[r²SCAN] hexagonal PSr (space group P63/mmc), initialized in the wurtzite phase: formation energy = -0.59 eV per atom